{"compound": "p(2×1)-O/Mo(110) (0.5 ML, threefold hollow)", "system": "surface Mo atom (bonded to O and 10 Mo, and to O of the adsorbate; 1.0 Å below the adsorbate-free surface's top heavy atom) beside reacted Hf(MeCp)2Me(OMe) (split into C13H17HfO (on Mo and O) and CH3 (on Mo)), adsorbate coverage of 0.55 per nm²", "method": "r2SCAN on r2SCAN+rVV10 geometries", "remark": "other products may be lower", "initial-state Bader charge of Mo (no core hole) [e]": 0.53, "Bader atomic charge q(Mo) in the core-hole final state, hole charge counted [e]": 0.09}